Computed values

We ran HSE06 on Os on Al's site in wurtzite AlN [P63mc] (charge +3, spin 1, about C3v symmetry, nucleus: N with 4 Al at 1.86 to 1.91 Å, 3.7 Å from the atom with the most spin, mean of 6 alike) and found that its ¹⁴N principal hyperfine coupling constant (smallest in magnitude) is 0.33 MHz, its intermediate-magnitude principal value of the ¹⁴N hyperfine tensor is 0.47 MHz, its principal ¹⁴N hyperfine coupling constant of largest magnitude is 1.14 MHz and its core-polarization correction to the ¹⁴N Fermi-contact hyperfine coupling is -0.22 MHz.
We ran HSE06 on the $\mathrm{Li_{Ga}}$-$\mathrm{Sc_{Ga}}$ complex in wurtzite gallium nitride (charge 0, spin 1, about Cs symmetry, nucleus: N with 3 Ga at 1.94 to 1.96 Å and 1 Li at 2.22 Å, with the most spin, mean of 2 alike) and found that its ¹⁴N principal hyperfine coupling constant (smallest in magnitude) is -4.31 MHz, its intermediate-magnitude principal value of the ¹⁴N hyperfine tensor is -4.68 MHz, its principal ¹⁴N hyperfine coupling constant of largest magnitude is 48.2 MHz and its core-polarization correction to the ¹⁴N Fermi-contact hyperfine coupling is -17.9 MHz.
When the $\mathrm{B_{N}}$-$\mathrm{H_{i}}$ complex in hexagonal boron nitride (at the measured lattice, charge 0, spin 1/2, about Cs symmetry, nucleus: N with 3 B at 1.45 Å, 3.26 Å from the atom with the most spin, mean of 2 alike) is calculated with HSE06, the ¹⁴N principal hyperfine coupling constant (smallest in magnitude) is 1.35 MHz, the intermediate-magnitude principal value of the ¹⁴N hyperfine tensor is 1.39 MHz, the principal ¹⁴N hyperfine coupling constant of largest magnitude is 3.86 MHz and the core-polarization correction to the ¹⁴N Fermi-contact hyperfine coupling is -0.69 MHz.